formula & space group & case & theory & remark & result \\
\hline
Si & - & pair made of chlorine at an interstitial site and substitutional antimony, total magnetic moment 0 μB for q = +2 and 1 μB for q = +1 & r²SCAN & one charge is never the lowest (negative U); the pair isn't bound at some charges; such barriers missed their lab check, and real ones can be far lower & classical hole trapping barrier from configuration-coordinate potential energy curves, defect charge +1 before capture 0.03 eV \\
H/Ge(100)-(2×1) at one H per dimer atom & - & reaction BuSH → SBu* + H* (by S-H scission; BuSH = butanethiol), 1.28 nm² periodic slab, gas held at 10 Pa & transition-state theory on rev-vdW-DF2//r²SCAN+rVV10 & this method missed its lab check on sticking probabilities; the product can fall back, so it assumes a further step that takes 1 s & log10(net TOF / s⁻¹) at 150 °C, without competing reactions -10.5; log10(net TOF / s⁻¹) at 250 °C, without competing reactions -10.4; log10(net TOF / s⁻¹) at 350 °C, without competing reactions -10.9; log10(net TOF / s⁻¹) at 450 °C, without competing reactions -11.3 \\
perovskite cell of 4 SrTiO$_3$ units with 1 of its titanium atoms replaced by hafnium & - & P4 phase in a (001) film epitaxially constrained to the SrVO$_3$ lattice, referred to pseudocubic axes a ≤ b & r²SCAN+rVV10 & this method missed its lab check; for one orientation of the dopants; the cell is polar, so this may be a frozen ferroelectric's response; r2SCAN+rVV10 missed a lab check of how strain shifts anatase's soft mode; omits the quantum motion that keeps real SrTiO3 non-polar & soft-mode wavenumber along a 142 1/cm; frequency of the b-polarised soft phonon 142 1/cm; frequency of the soft mode polarized along c 137 1/cm; a-axis soft-mode contribution normalized to the a-axis ionic dielectric constant 0.14; soft-mode fraction of the ionic dielectric constant along b 0.14; soft-mode fraction of the ionic dielectric constant along c 0.21 \\
La-Ir compound La$_3$Ir$_2$ & No. 148 & relaxed using the r2SCAN functional & r²SCAN & the structure isn't fully relaxed & a-axis ρ₀λ figure of merit in the constant-mean-free-path approximation 27.5 ×10⁻¹⁶ Ω m²; ρ₀λ product along c (constant mean free path approximation) 33.6 ×10⁻¹⁶ Ω m²; ρλ (constant λ, from direction-averaged σ) 29.3 ×10⁻¹⁶ Ω m² \\
amorphous oxide with a metal composition of In:Ga:Zn = 1:3:2 & - & O atom (bonded to 1 Ga and 2 Zn; 3.67 Å from the defect) at an O vacancy (charge +2; the missing O was bonded to 1 Ga and 2 Zn; nearest metals Zn at 2.4 Å, Zn at 2.6 Å, Ga at 2.8 Å, Ga at 3.4 Å and Ga at 3.4 Å) & r²SCAN & not checked against measurements; a learned potential made the glass; without the cell's charged background, about 0.2 eV higher per unit of positive charge; with the core hole its sign may differ & initial-state O 1s core-level shift (CLS) from the mean O binding energy in the defect-free film -0.18 eV; initial-state ΔBE(O 1s) vs. the same atom without the defect -0.04 eV \\
c-In$_2$O$_3$ & - & tin incorporated on the indium sublattice, In position of site symmetry S$_6$, defect charge +1, defect density 1E20/cm³, electron-phonon scattering not included & PBEsol (partly with r²SCAN force constants) + T-matrix and Boltzmann transport & the same calculation in r2SCAN missed its lab check on dopants that give free carriers & lattice thermal conductivity κ$_L$ at 300 K in the mass-only approximation for defect scattering 12.8 W m⁻¹ K⁻¹ \\
single gas-phase pair of neutral Rh and Lu atoms & - & lowest state found, E(AB) − E(A) − E(B) & scalar-relativistic LDA & not checked against measurements & pair interaction energy at an interatomic distance of 0.35 Å 10599.5 eV; pair interaction energy at an interatomic distance of 0.4 Å 7234.1 eV; pair interaction energy at an interatomic distance of 0.45 Å 5039.7 eV; pair interaction energy at an interatomic distance of 0.5 Å 3527.6 eV; pair interaction energy at an interatomic distance of 0.6 Å 1853.5 eV; pair interaction energy at an interatomic distance of 0.7 Å 1045.0 eV \\
In-Ga-O in the amorphous phase (In:Ga at. ratio 3:1) & - & O atom (bonded to 3 In at 1.99 to 2.17 Å), quenched structure 4, no defects & HSE06 on r²SCAN geometries & such values missed their lab check; a learned potential made the glass & C_Q(¹⁷O) 5.77 MHz \\